First-principles data

According to DFT (PBEsol), Ga2Se2S3 (Cm) (remark: doubtful: the cell and its end members may not have kept one structure) has a ΔE_mix vs. I4/m Ga2Se5 and I4/m Ga2S5 of -43.88 meV atom⁻¹.
According to HSE06 hybrid DFT, Ga2SeS4 (I4/m) (remark: doubtful: the cell and its end members may not have kept one structure) has a ΔE_mix vs. I4/m Ga2Se5 and I4/m Ga2S5 of -82.99 meV atom⁻¹.